| crystal | symmetry | system | functional | remark | ²⁷Al quadrupolar coupling constant [MHz] | EFG asymmetry parameter η | spin-up minus spin-down electron count in the atom's Voronoi cell [electrons] | l = 0 projected spin population in the atom's PAW sphere [electrons] | N_p↑ − N_p↓ in the atom's PAW sphere [electrons] | d-orbital spin population in the atom's PAW sphere [electrons] |
|---|---|---|---|---|---|---|---|---|---|---|
| aluminum nitride (AlN) | - | complex formed by an Al-site vacancy and Mg incorporated on the Al sublattice (V_{Al}–Mg_{Al}), charge 0, spin 1, about Cs symmetry, nucleus: Al with 4 N at 1.85 to 1.90 Å, 4.65 Å from the atom with the most spin, mean of 2 alike | HSE | the ground state is unsure; may be spin-contaminated | 3.23 | 0.79 | -0.003 | 0.003 | 0.005 | -0.005 |
| alpha-alumina | R-3c | complex formed by Ge incorporated on the Al sublattice and Ca incorporated on the Al sublattice (Ge_{Al}–Ca_{Al}), charge +2, spin 1, about C1 symmetry, nucleus: Al with 6 O at 1.80 to 2.15 Å, 5.86 Å from the atom with the most spin | HSE | - | -7.07 | 0.86 | -0.007 | -0.003 | -0.004 | -0.001 |